Relaxed structures from a DFT study of Na on Zn's site at the Zn core of the 30° Shockley partial in ZnTe (F-43m)

They can include metastable forms and reference structures, such as a clean host or a free molecule. Learned potentials proposed many of the starting structures, and made any amorphous part.

The defect in the dipole's cell (NaTe288Zn287, charge -1), relaxed in r2SCAN:
576
Lattice="23.1802 -21.2111 1.0321 21.8721 21.2111 -1.1864 0 0 17.2967" pbc="T T T"
Te 11.876 10.111 -0.56
Zn 29.392 11.076 -0.528
Te 29.391 13.698 -0.494
Te 16.931 6.585 -0.384
Zn 26.936 7.524 -0.401
Te 19.411 10.125 -0.379
Te 26.91 10.16 -0.43
Zn 14.383 10.99 -0.45
Zn 21.908 11.017 -0.375
Te 14.411 13.656 -0.444
Te 21.921 13.665 -0.355
Zn 16.921 14.537 -0.368
Zn 24.419 14.566 -0.386
Te 24.458 6.617 -0.342
Zn 19.425 7.472 -0.345
Te 24.459 17.209 -0.315
Zn 19.495 18.09 -0.27
Te 22.055 3.079 -0.231
Zn 24.526 3.974 -0.248
Zn 22.234 0.436 -0.061
Te 19.77 -0.454 -0.043
Te 27.222 -0.47 -0.038
Zn 14.737 0.343 0.005
Te 24.933 -3.984 0.126
Zn 19.901 -3.097 0.112
Zn 29.653 0.441 0.122
Na 32.815 0.797 0.105
Te 17.428 -3.983 0.173
Zn 27.429 -3.121 0.168
Te 30.062 -7.49 0.294
Te 32.604 -3.888 0.306
Te 15.009 -7.514 0.351
Zn 32.566 -6.569 0.381
Zn 12.475 -3.079 0.353
Zn 10.018 -6.626 0.587
Te 10.002 -4.021 0.64
Zn 35.193 -3.061 0.639
Te 40.158 -4.018 0.738
Zn 5.09 -3.088 0.807
Te 35.36 -0.451 0.912
Te 42.822 -0.463 0.895
Te 5.18 -0.441 0.928
Zn 40.354 0.44 0.947
Zn 2.734 0.458 1.025
Te 40.55 3.089 1.172
Zn 5.517 3.973 1.277
Zn 35.624 4.117 1.343
Te 35.687 6.73 1.406
Zn 8.107 7.466 1.487
Te 10.691 2.973 1.568
Zn 30.662 7.593 1.615
Te 30.65 10.213 1.619
Te 33.203 3.242 1.661
Zn 13.173 3.898 1.725
Te 13.153 6.572 1.678
Te 28.201 6.642 1.75
Te 15.649 10.117 1.724
Zn 25.658 11.041 1.74
Zn 28.155 14.586 1.684
Zn 28.252 4.003 1.839
Te 20.703 6.605 1.827
Zn 15.653 7.454 1.763
Zn 23.191 7.496 1.817
Te 23.167 10.141 1.785
Zn 18.151 11.001 1.778
Te 18.172 13.657 1.794
Te 25.661 13.68 1.764
Zn 20.677 14.548 1.812
Te 18.289 3.07 1.887
Te 25.792 3.083 1.918
Zn 20.771 3.956 1.913
Te 20.727 17.197 1.881
Zn 23.234 18.105 1.86
Zn 11.173 0.301 1.983
Te 23.497 -0.456 2.118
Zn 18.503 0.428 2.106
Zn 25.959 0.442 2.105
Te 16.055 -0.472 2.174
Te 31.064 -0.39 2.215
Te 26.154 -18.104 2.28
Zn 21.178 -17.217 2.305
Te 21.174 -3.979 2.283
Te 28.722 -3.985 2.345
Zn 16.169 -3.106 2.34
Zn 23.657 -3.101 2.273
Te 21.25 -14.57 2.387
Te 28.755 -14.577 2.406
Zn 23.756 -13.686 2.372
Te 23.774 -11.034 2.398
Zn 26.279 -10.162 2.42
Zn 18.786 -10.136 2.432
Te 18.753 -7.5 2.412
Te 26.266 -7.508 2.386
Zn 21.241 -6.622 2.367
Zn 28.77 -6.639 2.439
Zn 31.193 -3.011 2.369
Zn 16.309 -13.639 2.474
Te 31.302 -11.069 2.511
Te 16.295 -11.012 2.511
Zn 13.757 -6.645 2.53
Te 13.718 -4.028 2.483
Zn 33.807 -10.185 2.615
Te 33.82 -7.505 2.562
Zn 11.282 -10.142 2.677
Te 11.268 -7.523 2.72
Zn 36.34 -6.667 2.747
Te 36.395 -4.007 2.816
Zn 8.808 -3.099 2.845
Te 6.305 -3.996 2.944
Zn 38.918 -3.119 2.906
Zn 36.614 0.489 3.045
Te 8.862 -0.475 3.083
Te 39.078 -0.46 3.09
Zn 6.44 0.481 3.083
Zn 44.07 0.45 3.071
Te 1.478 -0.451 3.172
Zn 39.337 4.004 3.347
Te 6.778 3.109 3.443
Te 36.847 3.117 3.449
Zn 9.368 3.919 3.642
Zn 34.422 7.583 3.583
Zn 31.907 4.145 3.732
Te 9.354 6.589 3.674
Te 31.916 6.754 3.768
Zn 11.874 7.44 3.821
Te 11.881 10.122 3.766
Zn 29.394 11.076 3.798
Te 29.391 13.7 3.833
Te 14.511 3.049 3.943
Te 16.935 6.593 3.943
Zn 26.939 7.522 3.913
Te 19.413 10.128 3.944
Te 26.912 10.159 3.894
Zn 14.388 10.992 3.878
Zn 21.91 11.019 3.949
Te 14.415 13.657 3.882
Zn 24.421 14.567 3.937
Te 29.501 3.121 4.007
Zn 16.998 3.938 4.03
Te 24.46 6.618 3.98
Zn 19.43 7.476 3.981
Te 21.922 13.666 3.968
Zn 16.925 14.536 3.956
Te 24.46 17.21 4.005
Te 22.054 3.079 4.092
Zn 24.527 3.974 4.067
Zn 19.5 18.09 4.055
Zn 29.645 0.474 4.208
Te 12.357 -0.498 4.312
Te 19.778 -0.456 4.281
Te 27.208 -0.455 4.294
Zn 14.791 0.422 4.324
Zn 22.24 0.438 4.267
Zn 24.923 -17.217 4.45
Zn 19.908 -3.098 4.439
Te 22.404 -18.111 4.457
Te 24.998 -14.564 4.531
Te 22.5 -7.504 4.534
Zn 24.996 -6.631 4.537
Te 17.438 -3.99 4.502
Te 24.934 -3.98 4.453
Zn 27.428 -3.103 4.472
Te 17.522 -14.565 4.62
Zn 20.018 -13.677 4.558
Zn 27.519 -13.696 4.571
Te 20.026 -11.032 4.589
Te 27.54 -11.035 4.588
Zn 22.523 -10.152 4.56
Te 30.059 -7.502 4.616
Zn 17.494 -6.624 4.579
Te 32.567 -3.905 4.584
Zn 12.458 -3.106 4.636
Zn 30.058 -10.177 4.666
Zn 15.038 -10.145 4.686
Te 15.014 -7.521 4.682
Zn 32.563 -6.587 4.696
Te 12.539 -11.006 4.823
Zn 10.022 -6.643 4.906
Te 10.004 -4.031 4.978
Zn 35.103 -3.126 4.958
Te 40.165 -4.018 5.059
Zn 5.092 -3.09 5.125
Te 42.816 -0.463 5.221
Te 5.187 -0.442 5.235
Te 35.357 -0.444 5.239
Zn 40.351 0.446 5.256
Zn 2.74 0.459 5.34
Zn 10.046 0.301 5.406
Te 40.55 3.092 5.494
Zn 5.533 3.968 5.617
Zn 35.685 4.08 5.632
Te 35.673 6.699 5.721
Zn 33.149 0.731 5.793
Te 10.588 2.965 5.81
Zn 8.117 7.448 5.846
Te 33.172 3.291 5.91
Zn 30.656 7.598 5.938
Te 30.65 10.217 5.95
Te 13.128 6.519 6.003
Te 15.642 10.098 6.048
Zn 28.146 14.58 6.011
Zn 13.137 3.816 6.058
Zn 28.239 4.018 6.142
Te 28.195 6.653 6.079
Zn 15.629 7.428 6.09
Zn 23.194 7.495 6.139
Te 23.166 10.139 6.109
Zn 18.144 10.991 6.102
Zn 25.656 11.037 6.063
Te 18.172 13.649 6.117
Te 25.655 13.674 6.088
Zn 20.677 14.544 6.136
Te 18.297 3.07 6.216
Te 25.787 3.089 6.245
Zn 20.776 3.957 6.239
Te 20.707 6.605 6.151
Te 20.732 17.195 6.205
Zn 23.241 18.105 6.184
Te 30.959 -0.438 6.441
Zn 18.508 0.427 6.424
Zn 25.961 0.45 6.433
Te 16.059 -0.465 6.49
Te 23.499 -0.453 6.452
Te 26.164 -18.104 6.604
Zn 21.179 -17.214 6.629
Te 21.176 -3.98 6.612
Zn 23.658 -3.099 6.599
Te 21.251 -14.568 6.71
Te 28.76 -14.581 6.738
Zn 23.757 -13.682 6.695
Te 23.776 -11.03 6.721
Zn 26.282 -10.155 6.742
Te 18.752 -7.505 6.74
Te 26.271 -7.499 6.708
Zn 21.24 -6.623 6.692
Te 28.736 -3.967 6.664
Zn 16.158 -3.104 6.652
Zn 31.249 -3.104 6.702
Zn 16.302 -13.655 6.794
Te 31.305 -11.08 6.846
Te 16.29 -11.026 6.836
Zn 18.782 -10.143 6.757
Zn 13.755 -6.627 6.845
Zn 28.777 -6.631 6.756
Te 13.703 -4.011 6.801
Zn 33.806 -10.186 6.94
Te 33.819 -7.505 6.883
Zn 11.281 -10.134 7.002
Te 11.268 -7.517 7.051
Zn 36.339 -6.666 7.065
Te 36.387 -3.996 7.125
Zn 8.768 -3.063 7.149
Zn 38.923 -3.129 7.222
Te 6.287 -4.008 7.268
Te 39.087 -0.466 7.41
Zn 6.48 0.392 7.404
Zn 44.078 0.45 7.389
Zn 36.65 0.498 7.414
Te 1.488 -0.451 7.492
Te 8.873 -0.509 7.542
Zn 39.346 4.006 7.67
Te 6.763 3.056 7.78
Te 36.843 3.12 7.781
Zn 34.43 7.574 7.905
Zn 9.354 3.787 7.986
Te 9.363 6.508 8.016
Zn 31.899 4.121 8.094
Te 31.926 6.73 8.082
Zn 11.862 7.426 8.138
Te 11.877 10.11 8.086
Zn 29.392 11.078 8.125
Zn 26.932 7.528 8.242
Te 26.909 10.163 8.221
Zn 14.384 10.986 8.197
Te 14.413 13.655 8.2
Te 29.39 13.699 8.158
Te 14.495 3.01 8.271
Te 29.495 3.126 8.324
Zn 16.971 3.924 8.346
Te 16.931 6.583 8.264
Te 24.456 6.62 8.308
Zn 19.426 7.47 8.303
Te 19.412 10.124 8.268
Zn 21.909 11.016 8.272
Te 21.922 13.664 8.292
Zn 16.925 14.531 8.277
Zn 24.421 14.565 8.262
Te 24.461 17.208 8.332
Te 22.054 3.079 8.419
Zn 24.524 3.979 8.394
Zn 19.501 18.089 8.375
Te 12.341 -0.55 8.508
Te 19.77 -0.455 8.609
Te 27.251 -0.452 8.61
Zn 22.232 0.437 8.594
Zn 29.689 0.505 8.577
Zn 14.737 0.343 8.654
Te 22.406 -18.111 8.779
Zn 24.924 -17.217 8.769
Te 17.428 -3.984 8.823
Te 24.944 -3.976 8.776
Zn 19.901 -3.097 8.763
Zn 27.44 -3.105 8.801
Te 17.519 -14.565 8.943
Te 24.996 -14.563 8.853
Zn 20.019 -13.677 8.881
Zn 27.513 -13.691 8.892
Te 20.027 -11.033 8.913
Te 27.538 -11.029 8.911
Zn 22.525 -10.151 8.884
Te 22.505 -7.502 8.858
Te 30.058 -7.493 8.938
Zn 17.489 -6.62 8.903
Zn 25.002 -6.628 8.861
Te 32.58 -3.913 8.928
Zn 30.054 -10.166 8.985
Zn 15.037 -10.143 9.008
Te 15.008 -7.517 9.001
Zn 32.567 -6.604 9.024
Zn 12.475 -3.079 9.003
Te 12.539 -11.015 9.143
Zn 10.017 -6.626 9.237
Te 10.001 -4.022 9.29
Zn 35.122 -3.141 9.288
Te 40.163 -4.021 9.379
Zn 5.091 -3.088 9.454
Te 42.82 -0.463 9.538
Te 35.368 -0.453 9.574
Te 5.182 -0.441 9.574
Zn 40.358 0.449 9.583
Zn 2.738 0.459 9.669
Te 40.55 3.093 9.818
Zn 5.518 3.972 9.925
Zn 35.695 4.091 9.976
Te 35.676 6.704 10.051
Zn 8.108 7.464 10.135
Zn 33.184 0.733 10.186
Te 10.691 2.973 10.217
Te 33.182 3.292 10.257
Te 13.153 6.572 10.327
Zn 30.662 7.582 10.259
Te 30.652 10.203 10.269
Zn 28.153 14.589 10.334
Zn 13.173 3.898 10.373
Te 28.197 6.651 10.401
Zn 15.654 7.452 10.411
Te 15.65 10.115 10.37
Te 23.165 10.142 10.435
Zn 18.152 10.998 10.425
Zn 25.656 11.041 10.391
Te 18.174 13.654 10.439
Te 25.66 13.68 10.414
Te 18.289 3.07 10.537
Zn 28.236 4.02 10.478
Te 20.702 6.606 10.476
Zn 23.189 7.497 10.466
Zn 20.678 14.546 10.459
Te 20.731 17.196 10.526
Zn 23.237 18.105 10.506
Zn 11.172 0.301 10.632
Te 25.79 3.087 10.567
Zn 20.77 3.957 10.563
Zn 25.976 0.448 10.747
Te 16.053 -0.473 10.823
Te 23.512 -0.453 10.768
Te 30.983 -0.437 10.787
Zn 18.5 0.428 10.756
Te 26.155 -18.103 10.928
Te 21.179 -3.978 10.932
Zn 23.663 -3.099 10.922
Zn 21.183 -17.214 10.952
Te 21.25 -14.567 11.035
Zn 23.758 -13.682 11.02
Te 23.777 -11.03 11.046
Te 26.273 -7.498 11.035
Zn 21.242 -6.622 11.015
Te 28.739 -3.968 10.994
Zn 16.168 -3.108 10.989
Zn 31.251 -3.119 11.048
Te 28.755 -14.577 11.054
Zn 16.307 -13.652 11.121
Zn 26.283 -10.156 11.068
Zn 18.783 -10.142 11.08
Te 18.753 -7.504 11.061
Zn 28.781 -6.637 11.088
Te 13.717 -4.031 11.132
Te 31.302 -11.07 11.159
Te 16.289 -11.023 11.158
Te 33.823 -7.512 11.21
Zn 13.756 -6.648 11.178
Zn 33.81 -10.194 11.263
Zn 11.283 -10.148 11.326
Te 11.268 -7.529 11.37
Zn 36.345 -6.675 11.39
Te 36.397 -4.005 11.451
Zn 8.807 -3.098 11.494
Zn 38.932 -3.134 11.548
Te 6.304 -3.994 11.593
Te 8.861 -0.474 11.731
Te 39.105 -0.471 11.733
Zn 6.44 0.481 11.732
Zn 44.08 0.453 11.71
Te 1.484 -0.451 11.815
Zn 36.672 0.492 11.761
Zn 39.351 4.008 11.999
Te 6.778 3.109 12.092
Te 36.848 3.115 12.112
Zn 34.435 7.571 12.244
Zn 9.368 3.919 12.29
Te 9.354 6.589 12.322
Te 31.927 6.733 12.41
Te 11.88 10.121 12.417
Zn 29.392 11.076 12.443
Zn 31.899 4.129 12.454
Zn 11.874 7.439 12.47
Te 26.911 10.158 12.544
Zn 14.388 10.989 12.524
Te 14.417 13.654 12.526
Te 29.39 13.699 12.479
Te 14.51 3.049 12.592
Te 16.934 6.594 12.592
Te 24.457 6.618 12.63
Zn 19.429 7.477 12.631
Zn 26.935 7.521 12.572
Te 19.412 10.129 12.594
Zn 21.908 11.02 12.599
Te 21.92 13.667 12.617
Zn 16.928 14.531 12.603
Zn 24.419 14.568 12.586
Te 22.057 3.079 12.741
Te 29.493 3.135 12.655
Zn 16.997 3.938 12.679
Zn 24.528 3.977 12.723
Te 24.458 17.211 12.654
Zn 19.505 18.089 12.7
Te 19.781 -0.456 12.928
Te 27.245 -0.455 12.934
Zn 22.243 0.438 12.913
Zn 29.667 0.522 12.907
Te 12.356 -0.498 12.961
Zn 14.789 0.422 12.973
Te 22.405 -18.109 13.104
Zn 24.924 -17.216 13.097
Te 17.438 -3.992 13.15
Te 24.945 -3.975 13.101
Zn 19.908 -3.099 13.086
Zn 27.444 -3.109 13.137
Te 24.999 -14.563 13.179
Zn 20.018 -13.676 13.207
Zn 27.519 -13.696 13.218
Te 20.026 -11.032 13.237
Te 27.54 -11.034 13.236
Zn 22.524 -10.15 13.208
Te 22.504 -7.501 13.182
Zn 17.493 -6.627 13.227
Zn 25.001 -6.628 13.187
Te 17.518 -14.564 13.27
Zn 15.038 -10.151 13.336
Zn 30.058 -10.18 13.316
Te 15.014 -7.526 13.33
Te 30.06 -7.503 13.267
Te 32.584 -3.921 13.258
Zn 12.457 -3.107 13.284
Zn 32.569 -6.613 13.352
Te 12.54 -11.018 13.47
Zn 10.021 -6.644 13.554
Te 10.003 -4.032 13.626
Zn 35.126 -3.139 13.609
Te 40.17 -4.024 13.705
Zn 5.09 -3.089 13.774
Te 35.381 -0.461 13.896
Te 42.837 -0.464 13.859
Te 5.187 -0.441 13.884
Zn 40.383 0.455 13.904
Zn 2.74 0.46 13.989
Zn 10.045 0.301 14.055
Te 40.55 3.098 14.146
Zn 33.144 0.707 14.298
Zn 5.532 3.968 14.266
Zn 35.687 4.058 14.321
Te 35.672 6.682 14.382
Te 10.587 2.965 14.459
Zn 8.117 7.447 14.494
Te 33.168 3.264 14.608
Zn 30.652 7.595 14.583
Te 30.65 10.213 14.589
Zn 13.136 3.816 14.707
Te 13.128 6.52 14.653
Te 28.197 6.641 14.729
Zn 15.628 7.429 14.738
Te 15.64 10.1 14.697
Zn 25.655 11.037 14.714
Te 25.654 13.674 14.737
Zn 28.145 14.58 14.659
Zn 28.253 4.004 14.841
Te 20.705 6.606 14.8
Zn 23.192 7.495 14.791
Te 23.165 10.139 14.758
Zn 18.143 10.992 14.752
Te 18.17 13.65 14.768
Zn 20.674 14.546 14.785
Zn 23.238 18.105 14.834
Te 18.297 3.071 14.864
Te 25.795 3.088 14.895
Zn 20.776 3.958 14.888
Te 20.729 17.196 14.855
Te 16.059 -0.465 15.137
Te 23.508 -0.454 15.092
Te 30.964 -0.441 15.109
Zn 18.507 0.427 15.07
Zn 25.971 0.45 15.076
Zn 23.659 -3.1 15.246
Te 26.163 -18.104 15.252
Zn 21.181 -17.212 15.277
Zn 23.758 -13.681 15.343
Zn 21.239 -6.624 15.34
Te 21.176 -3.98 15.258
Te 28.745 -3.966 15.324
Zn 16.157 -3.105 15.298
Te 21.252 -14.566 15.358
Te 28.76 -14.581 15.386
Te 23.777 -11.029 15.369
Zn 26.283 -10.155 15.391
Zn 18.78 -10.145 15.407
Te 18.752 -7.507 15.388
Te 26.274 -7.498 15.358
Zn 28.78 -6.632 15.413
Te 13.703 -4.012 15.447
Zn 31.269 -3.13 15.393
Zn 16.299 -13.661 15.452
Te 31.304 -11.08 15.495
Te 16.288 -11.031 15.486
Te 33.82 -7.505 15.543
Zn 13.754 -6.628 15.492
Zn 33.805 -10.185 15.592
Zn 11.281 -10.137 15.65
Te 11.268 -7.519 15.696
Zn 36.343 -6.671 15.712
Te 36.4 -4.01 15.77
Zn 8.767 -3.063 15.798
Te 6.286 -4.008 15.916
Zn 38.928 -3.13 15.869
Te 39.138 -0.473 16.035
Zn 44.079 0.45 16.043
Te 1.489 -0.45 16.142
Zn 6.478 0.392 16.053
Te 8.871 -0.509 16.191
Zn 36.7 0.448 16.18
Zn 39.33 4.004 16.329
Te 6.762 3.056 16.429
Te 36.843 3.107 16.46
Zn 9.353 3.787 16.635
Zn 34.43 7.581 16.567
Te 9.363 6.508 16.664
Te 31.921 6.755 16.722
Zn 11.862 7.427 16.788
Te 14.495 3.01 16.919
Zn 31.929 4.164 16.912
Te 29.52 3.088 16.992
Zn 16.971 3.925 16.994
Te 12.341 -0.55 17.155
Te 22.405 -18.111 17.428
Zn 24.923 -17.217 17.417
Te 24.996 -14.564 17.501
Zn 20.018 -13.679 17.531
Zn 27.513 -13.69 17.54
Zn 22.524 -10.154 17.532
Te 22.501 -7.506 17.505
Zn 24.997 -6.635 17.511
Te 17.522 -14.566 17.596
Te 20.026 -11.034 17.562
Te 27.539 -11.029 17.559
Zn 30.055 -10.161 17.634
Zn 17.49 -6.618 17.55
Zn 15.038 -10.14 17.657
Te 12.54 -11.008 17.789
